Simulation summary

[DFT-LDA] SrCaMgAsSb (Cmc2_1): CBM effective mass = 0.27 mₑ
[r²SCAN] CsInO2 (R-3m): CBM effective mass = 0.31 mₑ
[r²SCAN] CsLaPbF6 (P3) (remark: doubtful): CBM effective mass = 1.70 mₑ
[DFT-LDA] CsRbLi4Sb2 (Pmm2): CBM effective mass = 0.23 mₑ
[rMS-RPBEl] Cs3Au2Cl2Br3 (I4/mmm): CBM effective mass = 0.45 mₑ
[PBEsol+U] MgCd2ZnSe4 (Cm): CBM effective mass = 0.10 mₑ
[GGA-PBEsol] AgBSe2 (Cc): CBM effective mass = 0.62 mₑ
[M11-L] Cs2PdH6 (Fm-3m): CBM effective mass = 0.88 mₑ
[HISS+SOC] CsRb5C2O6F2 (Pm): CBM effective mass = 0.58 mₑ
[r²SCAN+D3(BJ)] ZnCdOS (Cc): CBM effective mass = 0.14 mₑ
[PBEsol+U] Mg2CdZnO4 (P3m1): CBM effective mass = 0.25 mₑ
[MS1] Cd2AlNO2 (Cmc2_1): CBM effective mass = 0.26 mₑ